formula, space group, functional, result, observed
praseodymium tribromide (PrBr3), P6_3/m, r²SCAN+rVV10, formation energy -2.20 eV per atom, "formation enthalpy = -225 kcal/mol, or -2.44 eV/atom (298 K)"
KCaSb, Pnma, r²SCAN with spin-orbit coupling, r2SCAN+SOC band gap 2.16 eV, -
NdPS, Pnma, DFT (r2SCAN), formation energy -1.81 eV per atom, -
Na(HF)2F·H2O, C2/m, hybrid DFT (HSE06), theoretical bandgap 7.96 eV, -
Li2MnO3, Immm, DFT (r2SCAN), net spin moment 0.00 μB per atom, -
CsTa3O6(SeO3)2, P-3m1, DFT-PBE, theoretical bandgap 2.63 eV, -
cubic tricobalt tetraselenide, -, DFT (r2SCAN), calculated density 6.58 g/cm3; energy above the convex hull of competing phases -22 meV atom⁻¹; cohesive energy 3.81 eV per atom, density = 6.17 g/cm³ (bornhardtite)
braggite (PdPt3S4), -, hybrid DFT (HSE06), theoretical direct gap Eg^dir 1.02 eV, -
LiCaN, F-43m, r²SCANh, theoretical bandgap 3.41 eV, -
KBiFeOsO6, R3, DFT (r2SCAN), calculated density 7.80 g/cm3; cohesive energy 4.73 eV per atom, -
LaRh2B2, Fddd, DFT (r2SCAN), calculated density 8.06 g/cm3; energy above the convex hull of competing phases -13 meV atom⁻¹; cohesive energy 6.20 eV per atom; density of states at the Fermi level 0.38 per eV per atom, -
Hg3Te2Br2, R32, optB86b-vdW, net spin moment 0.00 μB per atom, -